DFT results

At the GGA-PBEsol level, the potassium bismuth titanium oxide KBiTi2O6 (P4mm) shows an average volume per atom of 12.4 A^3/atom. At the r²SCAN level, the potassium bromide KBr3 (P-1) shows a calculated band gap E_g of 1.95 eV. According to TASK, Zn2GeSiSbP3 (P1) has an effective mass of electrons of 0.38 m0. At the r²SCAN level, SrCa3Te2S2 (Cmmm) (+1.5% biaxial strain in the (001) plane) (remark: without LO-TO splitting) shows a highest phonon wavenumber at q = 0 (without LO–TO splitting) of 258 cm-1. At the MEAM (force field) level, MnCoNi10 (C2/m) shows an average volume per atom of 11.1 A^3/atom. At the revTPSS level, the lutetium gallium aluminum nitride Lu2GaAl2N5 (I-4m2) shows a calculated band gap E_g of 1.70 eV. At the GGA-PBEsol level, intermetallic LaScGa2 (P4/mmm) ([001] axis strained uniaxially by +0.5%) (remark: without LO-TO splitting) shows a highest phonon wavenumber at q = 0 (without LO–TO splitting) of 201 cm-1. According to PET-OMat-S (machine-learned potential), TiIr2Cu (I4/mmm) has an E_f of -0.46 eV per atom.